Computed values

Crystal  Symmetry  Case  Functional  Result
MoBa₃O₆  P2₁/c  cesium substitutional on barium (Cs(Ba)) (6-fold site), 1 in 12  DFT-PBEsol  net spin magnetization integrated over the cell 1 μB; maximum local spin moment 0.278 μB
Cu₉Zr₂Y  R3̄m  neutral antisite yttrium on the zirconium sublattice (Y(Zr)), 36-atom cell, from the pure elements  DFT-PBEsol  energy of formation 0.00 eV
Pd₃Co₅(112̄0) surface  R3m  3.9 Å film  DFT-PBEsol  work function 4.67 eV
Sn₂Cd₃MgO₆  Pm  -  DFT (LDA)  calculated largest E_g near the Fermi energy 0.521 eV; calculated E_gap (HOMO-LUMO) 0.521 eV